Calculated properties

the reaction MoO2F2* → MoO2F* + F* on Mo(110) precovered with 10.7 F per nm², 1.12 nm² cell by harmonic transition-state theory on optB88-vdW//rev-vdW-DF2 (remark: the same calculation in rev-vdW-DF2 missed its lab check on clean surfaces' barriers; the layer has a lower arrangement that the search missed; the saddle has no imaginary mode on a rigid slab; the layer rearranges into a higher form than its reference, and a lower one may exist; an earlier saddle may be higher; may be too fast, as any rise to the separated fragments isn't counted) → log10 γ (reaction probability per gas-phase collision with the surface, no blocking by the layer, 300 °C) 0.0